Simulation summary

We ran HSE on Ba at the Ga position in cubic Ga$_7$AlAs$_8$ (F$\bar{4}$3m) (an ordered alloy, on the 24g site with 4 As neighbours at a mean 2.46 Å) (remark: not checked against measurements) and found that its most positive stable charge state is 1 e and its lower limit of the stable charge states is -1 e.